At the DFT (r2SCAN) level, an O atom (bonded to 4 In; to 4 In and 1 Ga without the defect; 3.95 Å from the defect) at interstitial H (charge -1; as a hydroxyl; nearest metals In at 2.4 Å, In at 2.5 Å, In at 2.5 Å, In at 2.6 Å and Ga at 3.0 Å) in amorphous In-Ga-O with In:Ga = 2:1 (remark: not checked against measurements; a learned potential made the glass; metals trap two of the electrons, and in HSE06 such forms are almost never as stable as charge +1; includes a lasting rearrangement of the glass; without the cell's charged background, about 0.2 eV higher per unit of positive charge; with the core hole its sign may differ) shows an O 1s BE shift (initial state only) vs. mean O BE of the defect-free film of -0.37 eV and an initial-state ΔBE(O 1s) vs. the same atom without the defect of 0.06 eV. At the ωB97M-V/C-PCM//B3LYP-D4 level, the aqueous oxidation of the Si-Si bond of Si(OH)3-SiH2CH3 (a cluster model of carbon-doped silicon) by HO2⁻ (3 further explicit waters, etchant at 1 mol/L, multistep oxidation) (remark: this method missed its lab check; the change with temperature is unreliable) shows a log10 k (Eyring, per bond, k in s⁻¹, 80 °C, 1 M etchant) of 7.1. At the r2SCAN+rVV10 level, the etch step *OH + *OH → *O + H2O(g) (H2O forming from OH and a neighbouring OH; once the site has reacted with 2 HBr) on Y₂O₃(111) (bixbyite, Ia-3, clean surface) (A_cell = 1.94 nm²) (remark: the saddle may be that of another motion; charges from the smooth valence density) shows a partial charge (Bader) on the reacting hydrogen at the transition state of 0.67 e. At the DFT (r2SCAN) level, an O atom (bonded to 3 In and 1 Ga; 2.75 Å from the defect) at interstitial H (charge -1; as H on metal; nearest metals Ga at 1.6 Å, Ga at 2.9 Å, In at 3.0 Å, Zn at 3.5 Å and Ga at 3.5 Å) in amorphous In-Ga-Zn oxide (In:Ga:Zn = 3:2:1) (remark: such values missed their lab check; a learned potential made the glass; usually not the lowest form at this charge) shows a C_Q (e²qQ/h) of ¹⁷O of -2.03 MHz and an EFG tensor asymmetry of 0.71.